DFT results

Compound & Space group & Functional & Magnetic moment [μB/atom] \\
\hline
Fe6AlGe2 & No. 189 & PBEsol+SOC & 1.32 \\